Task: estimate the PBEsol result for Pca2₁ Hf0.5Zr0.5O2 with 3.12% Sc on cation sites and 1.56% H on anion sites (fully relaxed at zero stress, one Zr16Hf15ScO63H special quasirandom structure, uniform switching path that exchanges the polar and spacer layers) (remark: not checked against measurements).
Answer: energy difference between the reversed and initial states at fixed dopant positions 8.9 meV per formula unit and switched charge density along c divided by two (Ps) 53.6 μC cm⁻²